Computed values

| compound | system | theory | remark | result |
|---|---|---|---|---|
| CH₃N(C)CH₂C* + O* → CH₃N(C)CHC* + OH* step on the (111) surface of Ni | - | harmonic transition-state theory on rev-vdW-DF2 | this method missed its lab check on barriers | log10 of the forward rate constant in s⁻¹ (200 °C, per site at unit coverages) 2.7; log10 of the forward rate constant in s⁻¹ (300 °C, per site at unit coverages) 4.5; log10 of the forward rate constant in s⁻¹ (400 °C, per site at unit coverages) 5.7; log10 of the backward rate constant in s⁻¹ (300 °C, per site at unit coverages) 5.5 |
| the reaction Al(CH3CH(CH2)CH3)Cl2* → Al(CH3CH(CH2)CH3)Cl* + Cl* on Al-terminated RuAl(100) | - | harmonic transition-state theory on optB88-vdW//rev-vdW-DF2 | the same calculation in rev-vdW-DF2 missed its lab check on barriers | log10 of the forward rate constant in s⁻¹ (200 °C) 7.9; log10 of the forward rate constant in s⁻¹ (300 °C) 8.8; log10 of the forward rate constant in s⁻¹ (400 °C) 9.4; log10 of the backward rate constant in s⁻¹ (300 °C, per site at unit coverages) 12.0; log10 of the reaction probability per collision from the gas (300 °C) 0.0 |
| reaction Ir(acac)(CO)2* + O* → Ir(CH3C(O)CC(CH3)O)(CO)2* + OH* on Ir(111) precovered with 7.4 O per nm² | 1.61 nm² cell, acac: acetylacetonate | harmonic transition-state theory on RPBE//rev-vdW-DF2 | may be too fast, as any rise to the separated fragments isn't counted | log10 of the forward rate constant in s⁻¹ (200 °C, per site at unit coverages) -12.5; log10 of the forward rate constant in s⁻¹ (300 °C, per site at unit coverages) -8.3; log10 of the forward rate constant in s⁻¹ (400 °C, per site at unit coverages) -5.3 |
| W(CH₃)Cl₄* + H* → WCl₄* + CH₄* step on the (110) surface of W | - | harmonic transition-state theory on RPBE//rev-vdW-DF2 | the path may rise further; only an estimate, as no saddle converged | log10 of the forward rate constant in s⁻¹ (200 °C, per site at unit coverages) -1.8; log10 of the forward rate constant in s⁻¹ (300 °C, per site at unit coverages) 0.8; log10 of the forward rate constant in s⁻¹ (400 °C, per site at unit coverages) 2.7; log10 of the backward rate constant in s⁻¹ (300 °C, per site at unit coverages) -2.2 |
| H–P bond scission in PH* to give H* and P* on CsCl-structured RuSi(110) with mixed Ru/Si termination | - | harmonic transition-state theory on r2SCAN+rVV10//rev-vdW-DF2 | the same calculation in rev-vdW-DF2 missed its lab check on barriers | log10 of the forward rate constant in s⁻¹ (200 °C) 12.9; log10 of the forward rate constant in s⁻¹ (300 °C) 13.0; log10 of the forward rate constant in s⁻¹ (400 °C) 13.0; log10 of the backward rate constant in s⁻¹ (300 °C, per site at unit coverages) 11.6 |
| N₂H₄* + F* → NH₂NH* + HF* step on the (111) surface of Mo | - | harmonic transition-state theory on r2SCAN+rVV10//rev-vdW-DF2 | the same calculation in rev-vdW-DF2 missed its lab check on barriers; a lower minimum lies just before the saddle | log10 of the forward rate constant in s⁻¹ (200 °C, per site at unit coverages) 8.0; log10 of the forward rate constant in s⁻¹ (300 °C, per site at unit coverages) 8.8; log10 of the forward rate constant in s⁻¹ (400 °C, per site at unit coverages) 9.4 |
| HCl* dissociation to Cl* and H* on the Al-terminated θ-CuAl₂(001) surface | - | harmonic transition-state theory on optB88-vdW//rev-vdW-DF2 | the same calculation in rev-vdW-DF2 missed its lab check on barriers | log10 of the forward rate constant in s⁻¹ (200 °C) 11.9; log10 of the forward rate constant in s⁻¹ (300 °C) 11.9; log10 of the forward rate constant in s⁻¹ (400 °C) 11.9; log10 of the backward rate constant in s⁻¹ (300 °C, per site at unit coverages) -1.7; log10 of the reaction probability per collision from the gas (300 °C) -0.4 |
| dissociation of adsorbed SiI₃N(CH₃)₂ into adsorbed N(CH₃)₂ and SiI₃ on Si-terminated ZrSi₂(021) (lattice parameters c < a < b) | - | harmonic transition-state theory on r2SCAN+rVV10//rev-vdW-DF2 | the same calculation in rev-vdW-DF2 missed its lab check on barriers; the path may rise further; only an estimate, as no saddle converged | log10 of the forward rate constant in s⁻¹ (200 °C) 11.2; log10 of the forward rate constant in s⁻¹ (300 °C) 11.3; log10 of the forward rate constant in s⁻¹ (400 °C) 11.4; log10 of the backward rate constant in s⁻¹ (300 °C, per site at unit coverages) -1.2; log10 of the reaction probability per collision from the gas (300 °C) 0.0 |
| surface reaction CCHCCH₂O_ads → CCHCCHO_ads + H_ads on single-crystal Ru(101̄1) | - | harmonic transition-state theory on rev-vdW-DF2 | this method missed its lab check on barriers | log10 of the forward rate constant in s⁻¹ (200 °C) 10.3; log10 of the forward rate constant in s⁻¹ (300 °C) 10.9; log10 of the forward rate constant in s⁻¹ (400 °C) 11.3; log10 of the backward rate constant in s⁻¹ (300 °C, per site at unit coverages) 5.2 |
| the reaction CHCHCHC* → CHCHCH* + C* on Si-terminated tetragonal WSi2(112) | - | harmonic transition-state theory on RPBE//rev-vdW-DF2 | the surface itself rearranges; the barrier may be too low, as DFT didn't follow the whole path; a much lower path may exist | log10 of the forward rate constant in s⁻¹ (200 °C) -3.3; log10 of the forward rate constant in s⁻¹ (300 °C) -0.4; log10 of the forward rate constant in s⁻¹ (400 °C) 1.6; log10 of the backward rate constant in s⁻¹ (300 °C, per site at unit coverages) 6.6 |
| reaction Mo((CH3)3CN)2(N(CH3)2)(NH3)* → Mo((CH3)3CN)2(N(CH3)2)(NH2)* + H* on Mo/N-terminated β-Mo2N(001) | - | harmonic transition-state theory on RPBE//rev-vdW-DF2 | the program warned about an electronic state; only an estimate, as no saddle converged | log10 of the forward rate constant in s⁻¹ (200 °C) 6.1; log10 of the forward rate constant in s⁻¹ (300 °C) 7.2; log10 of the forward rate constant in s⁻¹ (400 °C) 7.9; log10 of the backward rate constant in s⁻¹ (300 °C, per site at unit coverages) -4.9 |
| CH₂CHCH* dissociation into C₂H₂* and CH₂* on Cu(111) | - | harmonic transition-state theory on r2SCAN+rVV10//rev-vdW-DF2 | the same calculation in rev-vdW-DF2 missed its lab check on barriers | log10 of the forward rate constant in s⁻¹ (200 °C) -2.0; log10 of the forward rate constant in s⁻¹ (300 °C) 0.6; log10 of the forward rate constant in s⁻¹ (400 °C) 2.5; log10 of the backward rate constant in s⁻¹ (300 °C, per site at unit coverages) 6.8 |
| the reaction MoCl5* + Si* → MoCl4* + SiCl* on Si-terminated hexagonal MoSi2(10-11) | - | harmonic transition-state theory on rev-vdW-DF2 | this method missed its lab check on barriers; the surface itself rearranges | log10 of the forward rate constant in s⁻¹ (200 °C, per site at unit coverages) 1.3; log10 of the forward rate constant in s⁻¹ (300 °C, per site at unit coverages) 3.4; log10 of the forward rate constant in s⁻¹ (400 °C, per site at unit coverages) 4.8; log10 of the backward rate constant in s⁻¹ (300 °C, per site at unit coverages) -1.4 |
| the reaction CH2CHCH2* → CH2CHCH* + H* on Rh(111) | - | harmonic transition-state theory on RPBE//rev-vdW-DF2 | - | log10 of the forward rate constant in s⁻¹ (200 °C) 6.7; log10 of the forward rate constant in s⁻¹ (300 °C) 7.7; log10 of the forward rate constant in s⁻¹ (400 °C) 8.4; log10 of the backward rate constant in s⁻¹ (300 °C, per site at unit coverages) 8.6 |
| reaction Co(CH3NC(CH3)NCH2)(Me-amd)* → Co(Me-amd)* + CH3NC(CH3)NCH2* on Al/Co-terminated CoAl(110) | Me-amd: N,N'-dimethylacetamidinate | harmonic transition-state theory on rev-vdW-DF2 | this method missed its lab check on barriers; only an estimate, as no saddle converged | log10 of the forward rate constant in s⁻¹ (200 °C) 6.6; log10 of the forward rate constant in s⁻¹ (300 °C) 7.5; log10 of the forward rate constant in s⁻¹ (400 °C) 8.1; log10 of the backward rate constant in s⁻¹ (300 °C, per site at unit coverages) 6.8 |
| reaction CH2CCH* → CH2C* + CH* on Si/Ti-terminated C54-TiSi2(131) (axes a < b < c) | - | harmonic transition-state theory on optB88-vdW//rev-vdW-DF2 | the same calculation in rev-vdW-DF2 missed its lab check on barriers; a much lower path may exist | log10 of the forward rate constant in s⁻¹ (200 °C) 1.9; log10 of the forward rate constant in s⁻¹ (300 °C) 3.9; log10 of the forward rate constant in s⁻¹ (400 °C) 5.3; log10 of the backward rate constant in s⁻¹ (300 °C, per site at unit coverages) 3.2 |
| *AlH₃I → *AlH₂I + *H on Al₃Ti(110) (Al-terminated) | - | harmonic transition-state theory on rev-vdW-DF2 | this method missed its lab check on barriers | log10 of the forward rate constant in s⁻¹ (200 °C) 12.6; log10 of the forward rate constant in s⁻¹ (300 °C) 12.8; log10 of the forward rate constant in s⁻¹ (400 °C) 12.9; log10 of the backward rate constant in s⁻¹ (300 °C, per site at unit coverages) 12.1 |
| *Ta(CH₃)₂ → *Ta(CH₂)(CH₃) + *H on Al₃Ta(110) (Al-terminated) | - | harmonic transition-state theory on r2SCAN+rVV10//rev-vdW-DF2 | the same calculation in rev-vdW-DF2 missed its lab check on barriers; the barrier may be too low, as DFT didn't follow the whole path | log10 of the forward rate constant in s⁻¹ (200 °C) 7.1; log10 of the forward rate constant in s⁻¹ (300 °C) 8.0; log10 of the forward rate constant in s⁻¹ (400 °C) 8.6; log10 of the backward rate constant in s⁻¹ (300 °C, per site at unit coverages) 10.2 |
| the reaction cyclo[CH2CHCHCHCHCHCHCH]* → cyclo[CCH2CHCHCHCHCHCH]* + H* on Si-terminated PtSi(011) (axes b < a < c) | - | harmonic transition-state theory on rev-vdW-DF2 | this method missed its lab check on barriers | log10 of the forward rate constant in s⁻¹ (200 °C) 3.6; log10 of the forward rate constant in s⁻¹ (300 °C) 5.4; log10 of the forward rate constant in s⁻¹ (400 °C) 6.7; log10 of the backward rate constant in s⁻¹ (300 °C, per site at unit coverages) 1.5 |
| SiH₂N(CH₃)₂* → N(CH₃)₂* + SiH₂* on Ni/Si-terminated NiSi(111) | - | harmonic transition-state theory on rev-vdW-DF2 | this method missed its lab check on barriers | log10 of the forward rate constant in s⁻¹ (200 °C) 6.8; log10 of the forward rate constant in s⁻¹ (300 °C) 7.9; log10 of the forward rate constant in s⁻¹ (400 °C) 8.7; log10 of the backward rate constant in s⁻¹ (300 °C, per site at unit coverages) 6.7 |
| reaction Rh(Cp)* + H* → Rh* + CpH* on Al/Rh-terminated RhAl(110) | - | harmonic transition-state theory on optB88-vdW//rev-vdW-DF2 | the same calculation in rev-vdW-DF2 missed its lab check on barriers; the saddle has no imaginary mode on a rigid slab; the saddle is only one stage's, and another may be higher; DFT didn't follow the whole path | log10 of the forward rate constant in s⁻¹ (200 °C, per site at unit coverages) -6.1; log10 of the forward rate constant in s⁻¹ (300 °C, per site at unit coverages) -2.8; log10 of the forward rate constant in s⁻¹ (400 °C, per site at unit coverages) -0.4; log10 of the backward rate constant in s⁻¹ (300 °C, per site at unit coverages) 6.7 |
| Ta(NH)Br* → Ta(NH)* + Br* on the N-terminated ε-TaN(101̄1) surface | - | harmonic transition-state theory on optB88-vdW//rev-vdW-DF2 | the same calculation in rev-vdW-DF2 missed its lab check on barriers | log10 of the forward rate constant in s⁻¹ (200 °C) 7.7; log10 of the forward rate constant in s⁻¹ (300 °C) 8.5; log10 of the forward rate constant in s⁻¹ (400 °C) 9.1; log10 of the backward rate constant in s⁻¹ (300 °C, per site at unit coverages) 9.7 |
| the reaction SiH4* + Cl* → SiH3* + HCl* on Si-terminated IrSi(011) (axes b < a < c) | - | harmonic transition-state theory on r2SCAN+rVV10//rev-vdW-DF2 | the same calculation in rev-vdW-DF2 missed its lab check on barriers | log10 of the forward rate constant in s⁻¹ (200 °C, per site at unit coverages) -1.3; log10 of the forward rate constant in s⁻¹ (300 °C, per site at unit coverages) 1.0; log10 of the forward rate constant in s⁻¹ (400 °C, per site at unit coverages) 2.6; log10 of the backward rate constant in s⁻¹ (300 °C, per site at unit coverages) -0.3 |
| *SiH₃Br → *SiH₃ + *Br on TaSi₂(101̄2) (Si-terminated) | - | harmonic transition-state theory on RPBE//rev-vdW-DF2 | it probably has a faster way to split; the reactant is unbound in this method, so this means little | log10 of the forward rate constant in s⁻¹ (200 °C) 6.1; log10 of the forward rate constant in s⁻¹ (300 °C) 7.1; log10 of the forward rate constant in s⁻¹ (400 °C) 7.8 |
| surface reaction CH₃CCH_ads → CH₂CCH_ads + H_ads on IrAl(110), Al/Ir termination | - | harmonic transition-state theory on r2SCAN+rVV10//rev-vdW-DF2 | the same calculation in rev-vdW-DF2 missed its lab check on barriers | log10 of the forward rate constant in s⁻¹ (200 °C) 3.1; log10 of the forward rate constant in s⁻¹ (300 °C) 4.8; log10 of the forward rate constant in s⁻¹ (400 °C) 6.0; log10 of the backward rate constant in s⁻¹ (300 °C, per site at unit coverages) 3.2; log10 of the reaction probability per collision from the gas (300 °C) 0.0 |
| conversion of adsorbed Ti(N(CH₃)₂)2Cl₂ and Al(CH₃)₂Cl species into adsorbed Ti(N(CH₃)₂)2Cl and Al(CH₃)₂Cl₂ species on γ-TiAl(110) with Al termination | - | harmonic transition-state theory on rev-vdW-DF2 | this method missed its lab check on barriers; close to its periodic image, so may depend on the cell's size; further bonds break past the saddle | log10 of the forward rate constant in s⁻¹ (200 °C, per site at unit coverages) 3.4; log10 of the forward rate constant in s⁻¹ (300 °C, per site at unit coverages) 5.0; log10 of the forward rate constant in s⁻¹ (400 °C, per site at unit coverages) 6.2; log10 of the backward rate constant in s⁻¹ (300 °C, per site at unit coverages) 4.8 |